Task: estimate the r2SCAN+rVV10 result for the reaction N-GaMe2* + NH3 + NH3 → N-GaMe(NH2)* + CH4 + NH3 (co-reactant's ligand exchange; following N-H* + GaMe3 → N-GaMe2* + CH4; the grafted Ga is bonded to one N and one NH2 of the surface) on GaN(10-10), with one NH2 on each top Ga and one H on each top N (0.99 nm² cell).
Answer: zero-point correction to the activation barrier (from the adsorbed state) -0.10 eV, zero-point correction to the transition-state energy (relative to the separated reactants) 0.05 eV, zero-point correction to the co-adsorption energy of both molecules before reaction 0.15 eV and zero-point correction to the reaction energy (from the separated reactants to the separated products) -0.01 eV

Q: What does HISS give for extra Ag atom at an interstitial site near the amorphous HfO2/amorphous InGaZn4O7 interface (3.7 Å from interface 2 on the a-InGaZn4O7 side, q = +5: 4 O neighbours, q = +1: 3 O + 3 Zn neighbours) (remark: one site in one model; a metastable level in HSE06; includes a wider rearrangement of the stack; involves a charge at which the stack's own anions bond to each other; the defect moves or rebonds away from this site; its depth differs with its charge)?
A: The transition level above valence band of amorphous InGaZn4O7 (+4/+3) is 1.10 eV and the transition level above valence band of amorphous InGaZn4O7 (+3/+2) is 2.09 eV.

Task: estimate the r2SCAN+rVV10 result for antipolar orthorhombic (Pbca) HfO2 doped with 3.12 cat.% Sr, charge-compensated by oxygen vacancies on 1.56% of the O sites (+2% biaxial strain relative to the polar phase's (001) plane, lowest-energy orientation for this phase, one Hf31SrO63 SQS cell).
Answer: mean Bader charge of Sr 1.60 e, mean Bader charge of Hf 2.73 e and mean Bader charge of O -1.37 e

Q: What does harmonic transition-state theory on RPBE//rev-vdW-DF2 give for Rh(CH2CHCH2)(CO)2* dissociation to Rh(CH2CCH2)(CO)2* + H* on the Si-terminated (011) surface of MnP-type RhSi, axes ordered b < a < c, with a precoverage of 12.6 Si per nm² (surface cell area 1.58 nm²) (remark: the barrier may be too high, as the path starts above the reactants' lowest state; the search may have missed a lower arrangement of the layer; may be too fast, as any rise to the separated fragments isn't counted)?
A: The log10 of the reaction probability per collision from the gas (300 °C) is -17.1.

Q: What does transition-state theory on HSE06-D3(BJ)//r2SCAN+rVV10 give for the etch step (*Ge)GeF3 + Br(g) → *Ge• + GeBrF3(g) (Br• breaking the last Ge-Ge back bond; once the site has reacted with 2 F2) on Ge(110), with one F on each top Ge atom (1.36 nm² cell) (remark: this method missed its lab check on barriers; semilocal DFT tends to lower or remove radicals' barriers)?
A: The log10 of the rate constant of crossing the barrier in s⁻¹ (from the adsorbed state, 25 °C) is 5.8 and the log10 of the rate constant of crossing the barrier in s⁻¹ (from the adsorbed state, 250 °C) is 8.6.

Q: What does RPBE//rev-vdW-DF2 give for NO adlayer on Al-terminated Ni2Al3(10-11) (surface cell area 1.21 nm²) (remark: not checked against measurements; the surface itself rearranges; at best metastable in rev-vdW-DF2)?
A: The mean adsorption energy per adsorbate (negative if bound) (5.8 per nm²) is -2.94 eV.

Q: What does RPBE give for ordered Ca-for-Ru substitution (1 per 16 Ru sites) in Ru in P63/mmc (cell formula Ru15Ca, SG P-6m2, charge 0)?
A: The mean lattice constant a (of the host's cell) is 2.763 Å and the mean lattice constant c (of the host's cell) is 4.391 Å.

Task: estimate the HSE result for a defect pair of a vacancy on the O sublattice and a Ca substitutional on Ga in monoclinic Ga2O3 (4 O around the Ga site (mean 1.84 Å) and 3 Ga around the O site (mean 1.91 Å), M = 1 μ_B for charge +2, 0 μ_B for charge +1, charge +1 in its metastable form) (remark: from an extrapolated curve; such barriers missed their lab check, and real ones can be far lower).
Answer: Marcus capture barrier (electron capture at charge +2) 1.16 eV

Q: What does r²SCAN give for ZrO2 in the antipolar Pbca structure, dual-substituted on the cation sublattice with 6.25% Mg and 12.5% Ta (zero pressure, one Zr26Ta4Mg2O64 SQS) (remark: not checked against measurements)?
A: The shortest edge of the pseudocubic cell is 5.017 Å, the middle edge of the pseudocubic cell is 5.074 Å and the longest edge of the pseudocubic cell is 5.240 Å.

Task: estimate the RPBE result for Ga substituting for Al at the Σ7 (321)[-111] symmetric tilt grain boundary in fcc Al (one Ga atom per 0.30 nm² of boundary, pulled along its normal at 0 K with the lateral lattice held, 52-site bicrystal 4.9 Å across at its narrowest with boundaries 14 Å apart, strain counted from the clean bicrystal's length, tension positive) (remark: not fully relaxed).
Answer: normal stress (at 17.25% strain) 4.8 GPa and normal stress (at 18% strain) 4.6 GPa

Q: What does dielectric-dependent r2SCAN hybrid on r2SCAN geometries give for Al_i at the undissociated 60° dislocation core in cubic Si in Fd-3m (Burgers vector 1/2⟨110⟩, line along ⟨110⟩, glide plane (111), core structure: glide set, with a 5/7 ring and its core atoms paired along the line, one defect per 15.4 Å of line) (remark: the same calculation in r2SCAN missed its lab check)?
A: The binding energy to the dislocation (positive if they attract, charge +1) is 1.43 eV.

Q: What does HISS give for hydrogen interstitial (H_i) in amorphous In-Ge oxide with In:Ge = 5:1 (remark: a learned potential made the glass; not checked against measurements)?
A: The standard deviation over sites of the lowest single-hop barrier (charge +1, the proton moves to another O) is 0.40 eV.

Task: estimate the HISS result for near-interface oxygen vacancy in a-La2O3/a-HfO2 (0.5 Å into the amorphous La2O3 from interface 1, total charge +2, reaction: among the atoms of H in the O vacancy + H on a nearby anion, a step that breaks La-O, La-O, La-O, La-O, La-H, Hf-O, Hf-H and O-H and forms La-H, La-O, La-O, La-O, La-H, La-H, O-H, Hf-O and Hf-H) (remark: one path at one site in one model; may include a change elsewhere in the stack; the reactants have a lower arrangement; not checked against measurements).
Answer: reaction energy (final less initial state) -0.05 eV

Q: What does r2SCAN+rVV10 give for β-Si3N4(10-10) with 4.5 NH2 and 4.5 NH per nm², after adsorbing 1.5 HCl per nm² (1.32 nm² cell)?
A: The mean Bader charge (added Cl held by hydrogen bonds alone) is -0.81 e.

Task: estimate the rev-vdW-DF2 result for the band of the Zr-O stretch of OH bonded to Hf and Zr (mixed with the bend of OH bonded to Hf and Zr; one mode per cell) at the reacting site after the step O-H* + ZrCl4 → O-ZrCl3* + HCl on hydroxyl-terminated monoclinic HfO2(-111) with 2.3 terminal and 2.3 bridged OH per nm² (cell area 1.3 nm²) (remark: the product may have lower forms).
Answer: mean length of the stretching bonds 2.079 Å

Task: estimate the HSE result for a defect pair of a vacancy on the O sublattice and a Mg substitutional on Si in quartz (SiO2) in P3221 (total spin moment of 0 μB in the 0 charge state and 1 μB in the -1 charge state, with a metastable structure in the -1 charge state).
Answer: mass-weighted displacement ΔQ between the charge states (0/-1) 10.46 amu^½ Å and largest displacement of an atom between the charge states (0/-1) 1.02 Å

Q: What does LAK on r2SCAN geometries give for AlSb:Te (F-43m, N_Te = 5.4×10²⁰ cm⁻³, 3.12% of Sb sites) (regular array of uncharged dopant atoms, r2SCAN+rVV10-optimized cell of the undoped host, spin-orbit effects omitted) (remark: not checked against measurements; the sampled k-points may miss some valleys)?
A: The Fermi level above the conduction band edge is 0.173 eV.

Q: What does HSE give for an F-containing O vacancy near the interface of Al2O3 on an In-terminated InAs(001) surface (0.4 Å into the amorphous Al2O3 from interface 1, the upper cation-terminated (001) face of InAs against Al2O3) (remark: one site in one model; includes a wider rearrangement of the stack; not checked against measurements)?
A: The binding energy (positive if bound) relative to a free F atom (charge +1 before and after) is 6.07 eV.

Q: What does HSE give for O at an interstitial site in amorphous In-Ga-Zn oxide (In:Ga:Zn = 2:3:1 at. ratio) (site that relaxes to a peroxide ion in charge state 0, with one O bonded to Ga at 1.90 Å and In at 2.16 Å and the second O to Ga at 1.94 Å and Zn at 2.18 Å) (remark: a learned potential made the glass; not checked against measurements, and a related check on crystals missed; a single hole may be bound too weakly; one site in one model; includes a lasting rearrangement of the glass)?
A: The effective correlation energy U is -0.92 eV.

Task: estimate the optB86b-vdW on r2SCAN geometries result for Na solute in cubic NiSi2 in Fm-3m (chemical potentials bounded by the elemental phases or spontaneous vacancy formation, competing compounds not considered) (remark: the same calculation in r2SCAN missed its lab check).
Answer: equilibrium activation energy of diffusion by Si vacancies, from its most stable site (Ni-rich) 1.31 eV and equilibrium activation energy of diffusion by Si vacancies, from its most stable site (Si-rich) 1.80 eV

Q: What does rev-vdW-DF2 give for an ordered monolayer of the carboxylic acid C5H10O2 (R-COOH → RCOO* + ½ H2, R = butyl) on adsorbate-free Ni(111) surface (5.5 molecules/nm², 2 per cell) (remark: this kind of calculation missed its lab check)?
A: The monolayer thickness (from the uncoated surface's top atom to the molecules', not counting H) is 7.3 Å.

Task: estimate the PBEsol on r2SCAN geometries result for Al on Hf's site (3.2 Å into the monoclinic HfO2(001) from the electrode's outer plane; nearest its centre are Al at 0.0 Å, O at 1.8 Å and O at 1.8 Å) in a stack of TaN(001)/m-HfO2(001)/TaN(001) MIM structure (remark: atoms' shifts narrowly missed their lab check; one small model of the interface; the stack has a lower, rebuilt form; includes a wider rearrangement of the stack; atoms move off their sites).
Answer: initial-state O 1s binding-energy shift caused by the defect (one atom 3.5 Å from the defect's centre) 0.20 eV, initial-state Ta 4f binding-energy shift caused by the defect (one atom 3.6 Å from the defect's centre) -0.07 eV, initial-state N 1s binding-energy shift caused by the defect (one atom 3.7 Å from the defect's centre) 0.03 eV and initial-state O 1s binding-energy shift caused by the defect (one atom 3.7 Å from the defect's centre) -0.40 eV

Q: What does binary-encounter-Bethe (BEB) theory on G0W0 levels//ωB97X-D3(BJ) give for gaseous PtHMe(cod) (name: (1,5-cyclooctadiene)hydrido(methyl)platinum) (remark: not checked against measurements)?
A: The total electron-impact ionization cross section at 70 eV is 33.4 Å², the total electron-impact ionization cross section at 100 eV is 32.2 Å², the total electron-impact ionization cross section at 200 eV is 25.3 Å², the total electron-impact ionization cross section at 500 eV is 14.7 Å² and the total electron-impact ionization cross section at 1000 eV is 8.91 Å².

Task: estimate the harmonic transition-state theory on r2SCAN+rVV10//rev-vdW-DF2 result for the reaction CCHCHCHCHC* → 2 CHCHC* on Si/Ti-terminated C54-TiSi2(131) (axes a < b < c) (remark: the same calculation in rev-vdW-DF2 missed its lab check on barriers).
Answer: log10 of the forward rate constant in s⁻¹ (200 °C) 1.5, log10 of the forward rate constant in s⁻¹ (300 °C) 3.6, log10 of the forward rate constant in s⁻¹ (400 °C) 5.1 and log10 of the backward rate constant in s⁻¹ (300 °C, per site at unit coverages) -0.2